When a (010) slab of CdZnS$_{2}$ (cadmium zinc sulfide) (space group Pmc2$_{1}$, orthorhombic) (13.8 Å film) is calculated with r²SCAN, the electron affinity is 3.89 eV.